Computed values

We ran ωB97X-D3(BJ) on the TS of the ligand exchange In(CH3)3(g) + TiCl4(g) → In(CH3)2Cl(g) + Ti(CH3)Cl3(g) (on the S = 0 spin surface) and found that its interatomic distance R(Ti-C) of the incipient bond is 2.98 angstrom and its MBO of the forming Ti–C bond is 0.18.
When the reaction of Ti(CH3)Cl3 with HI to form TiCl3I and CH4 in the gas phase is calculated with ωB97X-D3(BJ), the length of the reacting Ti–C bond in the first reactant is 2.01 angstrom, the Mayer bond order in reactant 1 of the Ti–C bond involved in the reaction is 1.20, the Hirshfeld charge of Ti in the first reactant is 0.45 e, the reacting H-I bond distance in reactant 2 is 1.61 angstrom and the H–I Mayer bond order in the second reactant (reacting bond) is 0.99.
When an intermediate of the gas-phase ligand exchange Co(CH2CHCH2)(CO)3 + TiCl4 → CoCl(CO)3 + Ti(CH2CHCH2)Cl3 (singlet, with both the old and the new bonds) is calculated with ωB97X-V, the separation of the titanium and carbon atoms between which the reaction forms a bond is 2.60 angstrom and the Mayer bond order (MBO) of the Ti–C bond created during the reaction is 0.56.
We ran ωB97X-D3(BJ) on the gas-phase ligand exchange Ti(CH3)Cl3 + SiCl4 → TiCl4 + SiCl3CH3 and found that its length of the reacting Ti–C bond in the first reactant is 2.01 angstrom, its Mayer bond order in reactant 1 of the Ti–C bond involved in the reaction is 1.20, its Hirshfeld charge of Ti in the first reactant is 0.45 e, its reacting Si-Cl bond distance in reactant 2 is 2.02 angstrom, its Si–Cl Mayer bond order in the second reactant (reacting bond) is 1.25 and its Hirshfeld charge on Si in the second reactant is 0.34 e.